First-principles data

We ran r²SCAN on tetragonal Mn$_2$LaP$_2$ (space group I4/mmm) and found that its elastic constant C$_{11}$ is 155 GPa, its elastic constant C$_{12}$ is 51.9 GPa, its elastic constant C$_{13}$ is 48.0 GPa, its elastic constant C$_{33}$ is 112 GPa, its elastic constant C$_{44}$ is 30.5 GPa and its elastic constant C$_{66}$ is 53.7 GPa. When orthorhombic Ga$_2$Eu (space group Imma) is calculated with r²SCAN, the computed bandgap energy is 0.00 eV. When tetragonal platinum(II) sulfide (space group P4$_2$/mmc) is calculated with HSE, the computed minimum direct band gap is 1.76 eV, the computed band gap with SOC is 1.48 eV and the computed minimum direct band gap with spin-orbit coupling is 1.66 eV. As measured, PtS (P42/mmc) has an optical gap of 0.8 eV (298 K) and an optical gap of 0.8 eV (tetragonal, B17, polycrystal). When tetragonal NiGeTaO$_6$ (space group P4$_2$nm) is calculated with r2SCAN+U, the elastic constant C$_{11}$ is 260 GPa, the elastic constant C$_{12}$ is 165 GPa, the elastic constant C$_{13}$ is 163 GPa, the elastic constant C$_{33}$ is 407 GPa, the elastic constant C$_{44}$ is 109 GPa and the elastic constant C$_{66}$ is 171 GPa.